LAK on r2SCAN geometries gives an O atom (bonded to 1 Ga and 2 Zn; 2.89 Å from the defect) at an O vacancy (charge 0; the missing O was bonded to 2 Ga and 1 Zn; nearest metals Ga at 1.6 Å, Zn at 1.7 Å, Ga at 2.8 Å, Zn at 3.0 Å and Ga at 3.2 Å) in gallium zinc oxide (amorphous, 1 Ga per 1 Zn) (remark: such values missed their lab check; a learned potential made the glass) a ¹⁷O quadrupolar coupling constant C_Q of 4.29 MHz.
DFT-r2SCAN predicts that an O atom (bonded to 1 In and 2 Ga at 1.82 to 2.11 Å) in a-In–Ga–Zn–O with cation ratio In:Ga:Zn = 2:3:1 (defect-free, melt-quenched sample 4) (remark: such values missed their lab check; a learned potential made the glass) has a ¹⁷O quadrupolar coupling constant C_Q of 4.58 MHz and an electric-field-gradient (EFG) asymmetry η of 0.29.
DFT-r2SCAN predicts that an O atom (bonded to 3 Ga; 3.64 Å from the defect) at interstitial H (charge +1; as a hydroxyl; nearest metals Ga at 2.3 Å, Zn at 2.5 Å, Zn at 2.5 Å, Ga at 2.9 Å and Ga at 3.1 Å) in gallium zinc oxide (amorphous, 2 Ga per 1 Zn) (remark: such values missed their lab check; a learned potential made the glass) has a ¹⁷O quadrupolar coupling constant C_Q of -4.34 MHz and an electric-field-gradient (EFG) asymmetry η of 0.83.
DFT-r2SCAN gives an O atom (bonded to 2 In, 1 Ga and 1 Zn at 2.00 to 2.32 Å) in amorphous In-Ga-Zn oxide (In:Ga:Zn = 1:4:1) (defect-free, quenched sample 7) (remark: such values missed their lab check; a learned potential made the glass; the sign means little, as η is near 1) a ¹⁷O quadrupolar coupling constant C_Q of -2.91 MHz and an electric-field-gradient (EFG) asymmetry η of 0.90.
DFT-r2SCAN gives an O atom (of a hydroxyl; neighbours Ga at 1.83 Å (which has 4 O), In at 2.19 Å (6 O); H at 0.974 Å; 0.97 Å from the defect) at interstitial H (charge -1; as a hydroxyl; nearest metals Ga at 2.5 Å, In at 2.7 Å, Ga at 2.8 Å, Ga at 3.0 Å and In at 3.1 Å) in indium gallium oxide (amorphous, 1 In per 2 Ga) (remark: such values missed their lab check; a learned potential made the glass; metals trap two of the electrons, and in HSE06 such forms are almost never as stable as charge +1; the sign means little, as η is near 1) a ¹⁷O quadrupolar coupling constant C_Q of -6.72 MHz and an electric-field-gradient (EFG) asymmetry η of 0.92.
HSE06 on r2SCAN geometries gives an O atom (bonded to 1 Ga and 3 Zn at 1.94 to 2.14 Å) in gallium zinc oxide (amorphous, 1 Ga per 5 Zn) (defect-free, melt-quenched sample 6) (remark: such values missed their lab check; a learned potential made the glass) a ¹⁷O quadrupolar coupling constant C_Q of 2.26 MHz.
HSE06 on r2SCAN geometries predicts that an O atom (bonded to 3 In and 1 Zn at 1.97 to 2.28 Å) in amorphous In-Zn oxide (In:Zn = 1:2) (defect-free, quenched sample 6) (remark: such values missed their lab check; a learned potential made the glass) has a ¹⁷O quadrupolar coupling constant C_Q of -2.36 MHz.
DFT-r2SCAN gives an O atom (bonded to 1 In and 2 Zn; 1.64 Å from the defect) at interstitial H (charge +1; as a hydroxyl; nearest metals Zn at 2.5 Å, In at 2.6 Å, In at 2.7 Å, Zn at 2.9 Å and In at 3.1 Å) in a-In–Ga–Zn–O with cation ratio In:Ga:Zn = 2:1:2 (remark: such values missed their lab check; a learned potential made the glass) a ¹⁷O quadrupolar coupling constant C_Q of -2.93 MHz and an electric-field-gradient (EFG) asymmetry η of 0.75.
DFT-r2SCAN gives an O atom (bonded to 4 In; 2.74 Å from the defect) at an O vacancy (charge 0; the missing O was bonded to 3 In and 1 Zn; nearest metals In at 1.6 Å, In at 2.1 Å, In at 2.4 Å, Zn at 2.7 Å and In at 3.7 Å) in indium zinc oxide (amorphous, 2 In per 1 Zn) (remark: such values missed their lab check; a learned potential made the glass; it may ionize in a larger cell) a ¹⁷O quadrupolar coupling constant C_Q of 1.62 MHz and an electric-field-gradient (EFG) asymmetry η of 0.37.
DFT-r2SCAN gives an O atom (bonded to 2 Ga and 2 Zn at 1.88 to 2.14 Å) in amorphous In-Ga-Zn oxide (In:Ga:Zn = 1:2:1) (defect-free, quenched sample 5) (remark: such values missed their lab check; a learned potential made the glass; the sign means little, as η is near 1) a ¹⁷O quadrupolar coupling constant C_Q of 1.78 MHz and an electric-field-gradient (EFG) asymmetry η of 0.96.
DFT-r2SCAN gives an O atom (bonded to 3 In and 1 Ga; 2.75 Å from the defect) at an O vacancy (charge +2; the missing O was bonded to 2 In and 1 Ga; nearest metals Ga at 2.0 Å, In at 2.3 Å, In at 2.5 Å, Ga at 2.7 Å and In at 3.0 Å) in indium gallium oxide (amorphous, 2 In per 1 Ga) (remark: such values missed their lab check; a learned potential made the glass; the sign means little, as η is near 1) a ¹⁷O quadrupolar coupling constant C_Q of 2.61 MHz and an electric-field-gradient (EFG) asymmetry η of 0.96.
DFT-r2SCAN gives an O atom (bonded to 1 In and 2 Ga; to 2 In and 2 Ga without the defect; 2.55 Å from the defect) at an O vacancy with one H 3.3 Å away (charge -1; as H on metal; the missing O was bonded to 1 In and 2 Ga; the metals nearest to the vacant site are In at 1.5 Å, Ga at 1.7 Å, Ga at 2.7 Å, Ga at 3.5 Å and In at 3.7 Å) in indium gallium oxide (amorphous, 1 In per 1 Ga) (remark: such values missed their lab check; a learned potential made the glass; metals trap two of the electrons, and in HSE06 such forms are almost never as stable as charge +1; the sign means little, as η is near 1) a ¹⁷O quadrupolar coupling constant C_Q of -4.13 MHz and an electric-field-gradient (EFG) asymmetry η of 0.98.
LAK on r2SCAN geometries gives an O atom (bonded to 4 In; 3.85 Å from the defect) at an O vacancy (charge 0; the missing O was bonded to 2 In and 2 Zn; nearest metals In at 1.6 Å, Zn at 1.9 Å, In at 2.2 Å, Zn at 2.7 Å and In at 3.8 Å) in indium zinc oxide (amorphous, 5 In per 1 Zn) (remark: such values missed their lab check; a learned potential made the glass; it may ionize in a larger cell) a ¹⁷O quadrupolar coupling constant C_Q of 2.11 MHz.
HSE06 on r2SCAN geometries gives an O atom (bonded to 2 Ga and 1 Zn at 1.85 to 1.89 Å) in amorphous Ga-Zn oxide (Ga:Zn = 5:1) (defect-free, quenched sample 8) (remark: such values missed their lab check; a learned potential made the glass) a ¹⁷O quadrupolar coupling constant C_Q of 6.37 MHz.
DFT-r2SCAN gives an O atom (bonded to 4 Zn; 3.46 Å from the defect) at an O vacancy holding one H (charge -1; as H on metal; the missing O was bonded to 2 In and 1 Zn; nearest metals In at 1.8 Å, In at 1.9 Å, Zn at 2.2 Å, Ga at 3.3 Å and Zn at 3.5 Å) in amorphous InGaZnO4 (cooled at 3 K/ps) (remark: such values missed their lab check; a learned potential made the glass; it may ionize in a larger cell; metals trap two of the electrons, and in HSE06 such forms are almost never as stable as charge +1) a ¹⁷O quadrupolar coupling constant C_Q of -1.42 MHz and an electric-field-gradient (EFG) asymmetry η of 0.18.
LAK on r2SCAN geometries gives an O atom (of a hydroxyl; neighbours Zn at 2.03 Å (which has 4 O), Zn at 2.04 Å (4 O), In at 2.42 Å (6 O); H at 1.001 Å; 1.0 Å from the defect) at interstitial H (charge -1; as a hydroxyl; nearest metals Zn at 2.4 Å, Zn at 2.4 Å, In at 2.6 Å, Zn at 2.7 Å and In at 2.9 Å) in indium zinc oxide (amorphous, 1 In per 5 Zn) (remark: such values missed their lab check; a learned potential made the glass; it may ionize in a larger cell; metals trap two of the electrons, and in HSE06 such forms are almost never as stable as charge +1) a ¹⁷O quadrupolar coupling constant C_Q of -3.93 MHz and an electric-field-gradient (EFG) asymmetry η of 0.37.
HSE06 on r2SCAN geometries predicts that an O atom (bonded to 1 In, 1 Ga and 1 Zn; 3.24 Å from the defect) at an O vacancy holding one H (charge +1; as H on metal; the missing O was bonded to 1 In, 2 Ga and 1 Zn; nearest metals Ga at 1.8 Å, In at 2.0 Å, Ga at 2.6 Å, Zn at 3.1 Å and Ga at 3.2 Å) in a-In–Ga–Zn–O with cation ratio In:Ga:Zn = 3:2:1 (remark: such values missed their lab check; a learned potential made the glass; the sign means little, as η is near 1) has a ¹⁷O quadrupolar coupling constant C_Q of 4.74 MHz.
HSE06 on r2SCAN geometries predicts that an O atom (bonded to 3 In; 3.71 Å from the defect) at interstitial H (charge +1; as a hydroxyl; nearest metals Zn at 2.4 Å, Ga at 2.5 Å, In at 2.6 Å, In at 2.8 Å and In at 2.9 Å) in a-In–Ga–Zn–O with cation ratio In:Ga:Zn = 4:1:1 (remark: such values missed their lab check; a learned potential made the glass) has a ¹⁷O quadrupolar coupling constant C_Q of 5.47 MHz.
HSE06 on r2SCAN geometries predicts that an O atom (bonded to 1 In, 2 Ga and 1 Zn; 2.85 Å from the defect) at an O vacancy holding two H (charge +2; as one H on metal and a hydroxyl; the missing O was bonded to 2 Ga and 1 Zn; nearest metals Ga at 1.8 Å, Ga at 1.9 Å, Zn at 2.6 Å, Zn at 3.2 Å and Ga at 3.4 Å) in a-In–Ga–Zn–O with cation ratio In:Ga:Zn = 1:3:6 (remark: such values missed their lab check; a learned potential made the glass) has a ¹⁷O quadrupolar coupling constant C_Q of -4.50 MHz.
HSE06 on r2SCAN geometries predicts that an O atom (of a hydroxyl; neighbours Ga at 1.87 Å (which has 4 O), Ga at 2.06 Å (5 O); H at 0.972 Å; 0.97 Å from the defect) at interstitial H (charge +1; as a hydroxyl; nearest metals Ga at 2.4 Å, Ga at 2.5 Å, Ga at 2.6 Å, Ga at 2.8 Å and Ga at 3.1 Å) in indium gallium oxide (amorphous, 1 In per 5 Ga) (remark: such values missed their lab check; a learned potential made the glass; includes a lasting rearrangement of the glass) has a ¹⁷O quadrupolar coupling constant C_Q of 7.14 MHz and an electric-field-gradient (EFG) asymmetry η of 0.69.
HSE06 on r2SCAN geometries predicts that an O atom (bonded to 3 Ga; 1.54 Å from the defect) at interstitial H (charge +1; as a hydroxyl; nearest metals Ga at 2.3 Å, Ga at 2.4 Å, Ga at 2.4 Å, Ga at 2.5 Å and Ga at 2.9 Å) in amorphous Ga2O3 (remark: such values missed their lab check; a learned potential made the glass) has a ¹⁷O quadrupolar coupling constant C_Q of 3.51 MHz.
DFT-r2SCAN gives an O atom (bonded to 1 Ga and 2 Zn; 3.48 Å from the defect) at an O vacancy (charge 0; the missing O was bonded to 1 Ga and 2 Zn; nearest metals Ga at 1.5 Å, Zn at 1.5 Å, Zn at 1.9 Å, Ga at 3.0 Å and Zn at 3.3 Å) in gallium zinc oxide (amorphous, 1 Ga per 2 Zn) (remark: such values missed their lab check; a learned potential made the glass; the sign means little, as η is near 1) a ¹⁷O quadrupolar coupling constant C_Q of 4.47 MHz and an electric-field-gradient (EFG) asymmetry η of 0.91.